Simulation summary

[r²SCAN] hexagonal Mn₃Al₁₀ (P6₃/mmc, hexagonal) (remark: doubtful): formation energy per atom = -0.22 eV/atom
[PBEsol] RuCo4Cu9 (P-6m2), Rh substituting for Co (site 1 of 2), 25% Rh: electronic density of states near the Fermi level (within about 0.4 eV) = 0.862 states/eV per atom, spin polarization ratio near the Fermi energy = -35.30 %, total spin magnetic moment of the cell = 4.845 μB, largest atomic spin magnetic moment = 1.657 μB
[HSE06] tetragonal Y₂IrPt₃Al₄ (P4̄m2, tetragonal), tantalum substitutional on yttrium, site fraction 1/8: electronic density of states near the Fermi level (within about 0.4 eV) = 0.416 states/eV per atom
[HSE06] Fe5Co3PdNi (P4mm): electronic density of states near the Fermi level (within about 0.2 eV) = 0.215 states/eV per atom, spin polarization ratio near the Fermi energy = -9.19 %, largest atomic spin magnetic moment = 3.416 μB
[HISS] CdSnPSb (I212121), Fe substituting for Sn, 1 in 8 (remark: doubtful: the cell isn't fully relaxed): calculated energy gap between occupied and unoccupied states = 0.000 eV, total spin magnetic moment of the cell = 4 μB, largest atomic spin magnetic moment = 3.649 μB
[PBEsol] orthorhombic YbPtGe (Pnma, orthorhombic), (001) face, slab thickness = 3.7 Å: electronic density of states near the Fermi level (within about 0.2 eV) = 3.131 states/eV per atom
[PBEsol] orthorhombic ordered BeIn₂Si₀.₅Ge₀.₅N₄ (Amm2, orthorhombic): directionally averaged hole effective mass (harmonic mean) = 0.325 m0, formation energy referenced to the I4̄2m phases of BeIn₂SiN₄ and BeIn₂GeN₄ = 3.092 meV/atom
[HISS] orthorhombic Ba₂SiO₄, gallium substitutional on silicon, site fraction 1/4: calculated largest energy gap near the Fermi level = 4.738 eV, calculated energy gap between occupied and unoccupied states = 1.020 eV, total spin magnetic moment of the cell = 1 μB, largest atomic spin magnetic moment = 0.468 μB
[HISS] monoclinic Fe₈Al₂Si (C2/m, monoclinic), (100) face, slab thickness = 10.0 Å: electronic density of states near the Fermi level (within about 0.2 eV) = 0.233 states/eV per atom, spin polarization ratio near the Fermi energy = 4.79 %, largest atomic spin magnetic moment = 3.237 μB
[r²SCAN] PbFCl-type BaFI (remark: doubtful: it includes the strain energy of another functional's geometry): formation energy per atom = -3.29 eV/atom
[HISS+SOC] hexagonal YSeF (P6₃/mmc, hexagonal): calculated minimum direct band gap = 3.988 eV
[BLYP] orthorhombic SrLa₅In₆ (Immm, orthorhombic), (001) face, slab thickness = 8.3 Å: workfunction = 2.44 eV
[r2SCAN+rVV10] tetragonal SrIrCoSi₂ (I4̄m2, tetragonal), rhodium substitutional on cobalt, site fraction 1/5 (remark: doubtful: it includes the strain energy of another functional's geometry): substitution energy = -1.28 eV
[EV93] Ba2Cu2BiS5 (C2/m): calculated energy gap = 0.00 eV
[r2SCAN+D3(BJ)-ATM+SOC] cubic LiNbOsSn (F4̄3m, cubic): directionally averaged hole effective mass (harmonic mean) = 0.645 m0
[r²SCAN] rhombohedral PtNi₃O₆ (R3, rhombohedral): lattice parameter a = 4.992 Å, length of lattice vector c = 13.48 Å
[PBEsol] tetragonal Zr₄RuPd (P4/mmm, tetragonal), neutral missing palladium atom, relative to the pure elements, supercell of 24 atoms: ΔE_f = 2.34 eV
[optB88-vdW] monoclinic MoReS₃Se (Cm, monoclinic) (remark: doubtful: the average over energy may be far from the value at the Fermi level itself, and can even change the other way): electronic density of states near the Fermi level (within about 0.4 eV) = 0.441 states/eV per atom
[PBEsol] Cr2Rh3Pt4 (C2/m), (001) surface, 22.9 Å film (remark: not the ground state): workfunction = 4.79 eV
[LDA] trigonal Ti₃Co₂Cu (P3̄m1, trigonal), (101̄0) face, slab thickness = 14.5 Å (remark: doubtful: it includes the strain energy of another functional's geometry): surface energy = 2.38 J/m2
[PBEsol] Hf3Ta4NbC8 (P2/m), P substituting for C (next to 3 Hf, 1 Nb and 2 Ta), 1 in 16: substitution energy = 1.58 eV
[HSE06] rhombohedral CsRhSe₂ (R3m, rhombohedral): calculated minimum direct band gap = 1.998 eV, directionally averaged hole effective mass (harmonic mean) = 1.369 m0
[PET-MAD-S 1.6 (machine-learned potential)] tetragonal Y₄ScS₄ (I4/m, tetragonal) (remark: without LO-TO splitting): maximum zone-center phonon frequency (no LO-TO splitting) = 305 cm^-1
[r²SCAN] tetragonal ordered HgSn₀.₅Si₀.₅As₂ (I4̄, tetragonal), (100) face, slab thickness = 12.0 Å: calculated energy gap = 0.85 eV
[WC] trigonal RhPd₂In₆ (P3̄m1, trigonal), (0001) face, slab thickness = 10.8 Å: workfunction = 3.79 eV
[r²SCAN] monoclinic InGa₂As₃ (C2, monoclinic), (100) face, slab thickness = 18.4 Å: CBM depth below vacuum = 4.10 eV
[PET-MAD-S 1.6 (machine-learned potential)] orthorhombic Ti₅Sb (Cmmm, orthorhombic), (010) face, slab thickness = 6.5 Å: surface energy = 2.33 J/m2
[r²SCAN] tetragonal Ti₃VMn₄ (P4/mmm, tetragonal) (remark: doubtful: the average over energy may be far from the value at the Fermi level itself, and can even change the other way): electronic density of states near the Fermi level (within about 0.4 eV) = 1.027 states/eV per atom
[r2SCAN+SOC] tetragonal Ba₂Sc₂Sb₂P (I4/mmm, tetragonal), (100) face, slab thickness = 4.9 Å (remark: doubtful: it includes the strain energy of another functional's geometry): surface energy = 0.61 J/m2
[HSEsol+SOC] tetragonal Ba₂LaAu (P4mm, tetragonal), (110) face, slab thickness = 11.1 Å: workfunction = 2.39 eV
[r²SCAN] tetragonal Ti₂Ge (P4/nmm, tetragonal), (100) face, slab thickness = 11.0 Å: workfunction = 3.85 eV
[PBEsol] La6CoSn2 (P-62m): atomic volume = 29.0 Å³/atom